Calculated properties

At the r2SCAN+rVV10 level, the (110) surface plane of cesium rubidium iron fluoride Cs<sub>2</sub>RbFeF<sub>6</sub> (space group #225) (film thickness 13.0 Å) shows an ionization energy of 5.8 eV. According to DFT-PBEsol, AgInSeTe (space group Cc) (remark: without LO-TO splitting) has a highest phonon wavenumber at q = 0 (without LO–TO splitting) of 196 cm-1. At the HSE06+D3(BJ) level, a neutral F vacancy (site 2 of 6) in AuSb2F12 (space group P-1) (30-atom cell, from the pure elements) (remark: doubtful: it includes the strain energy of another functional's geometry) shows a formation energy E<sub>f</sub> of 2.2 eV. According to DFT-r2SCAN, a neutral O vacancy defect (Vac<sub>O</sub>) (site 1 of 2) in cadmium oxide (space group #186) (32 atoms/cell) has a mean radial shift ⟨Δr⟩ of the defect's first neighbours (negative if inward) of -0.199 Å and a maximum host-atom displacement of 0.319 Å. At the PET-OMAD-S+D3(BJ) (machine-learned potential) level, Rh substituting for Sb (Rh<sub>Sb</sub>) (3-fold site) in Sb<sub>2</sub>AsS<sub>2</sub> (space group #12) (1-in-12 replacement) shows an energy of substitution of 0.8 eV. According to HISS, the (001) surface plane of Zr<sub>6</sub>N<sub>2</sub>O (space group #58) (film thickness 19.5 Å) has a calculated E<sub>g</sub> of 0.0 eV. According to rVV10, Mn substituting for Bi (Mn<sub>Bi</sub>) in ordered BiSbSe<sub>0.5</sub>Te<sub>2.5</sub> (space group #12) (1-in-6 replacement) has an energy of substitution of 0.8 eV. According to DFT-HSE06, the (10-10) surface plane of Zr<sub>6</sub>SiSb<sub>2</sub> (space group #189) (film thickness 6.5 Å) (remark: doubtful: it includes the strain energy of another functional's geometry) has a specific surface energy of 1.6 J m-2. At the DFT-HSE06 level, Ti<sub>4</sub>Ir<sub>3</sub> intermetallic (space group #176) shows a calculated E<sub>g</sub> of 0.0 eV. At the SCAN+rVV10 level, the (010) surface plane of Ag<sub>2</sub>HgSiS<sub>3</sub>Se (space group #8) (film thickness 11.8 Å) shows an ionization energy of 6.1 eV. According to PET-MAD-S 1.6 (machine-learned potential), ordered Rb<sub>0.5</sub>Na<sub>0.5</sub>MgBi (space group #99) has a K<sub>0</sub> of 16 GPa. According to DFT-PBEsol, ordered Ba<sub>0.5</sub>Sr<sub>1.5</sub>Zn (space group #12) has a ΔH<sub>f</sub> of -0.1 eV/atom.